DFT results

1. CaCoFeF6 [P42nm, no. 102]: r²SCAN+U average QTAIM charge of Ca 1.69 e, average QTAIM charge of Co 1.56 e, average QTAIM charge of Fe 1.61 e, average QTAIM charge of F -0.81 e
2. Ta3PdAu [I4mm, no. 107]: r2SCAN meta-GGA (remark: metallic, and in good metals electrons carry most of the heat) B/G ratio 2.78, longitudinal sound velocity 4.37 km/s, transverse sound velocity 2.15 km/s, mean sound velocity vm 2.42 km/s, Debye temperature (ΘD) 279 K, minimum lattice thermal conductivity 0.73 W/m-K